First-principles data

At the r²SCAN with hybrid band edges level, Ca₀.₉Si₀.₁O₁.₁/gallium nitride (remark: a learned potential made the glass) shows a hole barrier of 0.639 eV.
According to r²SCAN+rVV10, a fcc palladium (111)/hexagonal molybdenum ditelluride (0001) junction has a shortest distance across of 2.55 Å and an interface dipole of 0.87 eV.
At the r²SCAN+rVV10 level, a trigonal lanthanum oxide (0001)/tetragonal tristrontium silicate (100) junction shows a work of separation of 0.89 J/m², a shortest distance across of 2.38 Å and an interface dipole of 1.10 eV.
At the r²SCAN with HSE06 band edges level, a ScCo/germanium (111) stack (remark: this method failed its lab check) shows an electron barrier of 0.26 eV and a hole barrier of 0.40 eV.
According to r²SCAN+rVV10 with HSE06 band edges, trigonal germanium dioxide (10-10) grown on tetragonal Rb₂HgO₂ (110) has a valence offset (film less substrate) of -1.66 eV and a conduction offset (film less substrate) of 0.38 eV.
At the r²SCAN+rVV10 level, a cubic zirconia (110)/tetragonal CdZnTe₂ (112) [zincblende (110)] junction shows a work of separation of 0.74 J/m², a shortest distance across of 1.88 Å and an interface dipole of -1.82 eV.
At the hybrid DFT (HSE06) level, Ir segregated on the Ti site at the C49-TiSi₂(131)/Si(111) contact interface (1.3×10¹⁴ per cm²) (remark: another sort of site lies lower; an idealized interface; the same calculation in r2SCAN failed its lab check) shows an electron barrier of 0.75 eV and a hole barrier of 0.40 eV.
According to DFT (r2SCAN), amorphous Ti0.6Zr0.4O2 on monolayer MoTe2 (remark: a learned potential made the glass; this method failed its lab check) has an insulator density of 4.085 g/cm³ and an insulator's optical permittivity of 4.584.
According to r²SCAN+rVV10, Pd(111) on HfGeO4(112) (scheelite structure) (remark: this method failed a lab check: a work of adhesion's change between two substrates) has a work of separation of 1.56 J/m², a work of adhesion (at most twice the metal's surface energy) of 1.56 J/m² and a contact angle of 100 degrees.
According to r²SCAN+rVV10 with HSE06 band edges, indium monoselenide (0001) [P6₃/mmc] grown on rhombohedral sodium yttrium sulfide (0001) has a valence offset (film less substrate) of -1.06 eV and a conduction offset (film less substrate) of -3.12 eV.
According to r²SCAN+rVV10 with HSE06 band edges, body-centered tetragonal indium (110) on top of orthorhombic SrSi₆N₈ (100) (remark: this method failed a lab check: a barrier's change between two metals on one substrate) has an electron barrier of 1.56 eV and a hole barrier of 2.89 eV.
According to r²SCAN+rVV10 with HSE06 band edges, orthorhombic iridium monosilicide (010) on top of tetragonal AlInP₂ (100) [zincblende (110)] (remark: this method failed a lab check: a barrier's change between two metals on one substrate) has an electron barrier of 1.15 eV and a hole barrier of 1.04 eV.
According to r²SCAN+rVV10, the 2D heterostructure PtSeTe/WTeS has a binding energy of 16.30 meV/Å², a spacing of 3.523 Å and an interface dipole of -0.157 eV.
At the r²SCAN+rVV10 level, a cubic nickel monoaluminide (110)/rhombohedral magnesium cyanamide (11-20) junction (remark: this method failed a lab check: work of separation) shows a work of separation of 0.66 J/m².
According to r²SCAN+rVV10 with HSE06 band edges, rhombohedral Pt₃Te₄ (0001) on top of zircon-type zirconium silicate (100) (remark: this method failed a lab check: a barrier's change between two metals on one substrate) has an electron barrier of 2.32 eV and a hole barrier of 4.17 eV.
According to r²SCAN+rVV10, double-layer KC₂H₃O₃ has a work of separation of 0.21 J/m², a shear stiffness of 18.4 GPa/nm and a gap between the layers' outermost nuclei of 0.422 Å.
At the a dielectric-dependent hybrid with spin–orbit coupling level, a Sr₀.₅Ca₀.₅SnO₃/potassium tantalate heterostructure, pseudomorphic on SrTiO₃(001) shows a hole barrier from the first layer into the second of -0.386 eV, a calculated first layer's gap of 4.999 eV and a calculated second layer's gap of 3.854 eV.
At the r²SCAN with HSE06 band edges level, a Re₂P/β-Ga₂O₃ (100) stack (remark: this method failed its lab check) shows an electron barrier of 0.96 eV and a hole barrier of 3.23 eV.
According to DFT (r2SCAN), crystalline Al on amorphous HfSiO4 with 2 O/nm² between them (remark: a learned potential made the glass) has a work function of the parted electrode of 4.186 eV and a unrelaxed work of separation of 1.523 J/m².
According to HSE06 with spin–orbit coupling, an InAlAs (In fraction 0.5625)/indium phosphide heterostructure, pseudomorphic on InP(001) has an electron barrier from the first layer into the second of -0.139 eV, a hole barrier from the first layer into the second of 0.230 eV, a calculated first layer's gap of 1.293 eV and a calculated second layer's gap of 1.384 eV.
At the r²SCAN+rVV10 with HSE06 band edges level, fcc cobalt (110) on top of half-Heusler YNiSb (110) (remark: this method failed a lab check: a barrier's change between two metals on one substrate) shows an electron barrier of 0.12 eV and a hole barrier of 0.28 eV.
At the HSE06 with spin–orbit coupling level, an InGaAs (In fraction 0.6875)/aluminum antimonide heterostructure, pseudomorphic on InAs(001) shows an electron barrier from the first layer into the second of 1.340 eV, a hole barrier from the first layer into the second of -0.126 eV, a calculated first layer's gap of 0.205 eV and a calculated second layer's gap of 1.419 eV.
At the DFT (r2SCAN) level, a Zr₂Cu/aluminum nitride (10-10) stack shows an interface energy of 1.41 J/m².
According to r²SCAN+rVV10, a rhombohedral PtTe (0001)/hexagonal tungsten disulfide (0001) junction (remark: this method failed a lab check: work of separation) has a work of separation of 0.34 J/m².